With PBE, we obtain for Os in P63/mmc, hexagonal (ε_biax = +2% in the (11-20) plane) a theoretical band gap of 0.00 eV. As measured, unstrained Os (P63/mmc) has a band gap of 0 eV (a metal, no gap). With HSE06@PBE, we obtain for Sn3GeSe4 in Pm, monoclinic (ε_biax = +1% in the (001) plane) a theoretical band gap of 1.07 eV. With HSE06, we obtain for SrCaTi2O6 in P4/mmm, tetragonal a theoretical band gap of 3.28 eV. Calculations on Si5C4Ge in Cm, monoclinic (uniaxial strain ε = -0.5% along [100]) with PBEsol yield a theoretical band gap of 0.00 eV.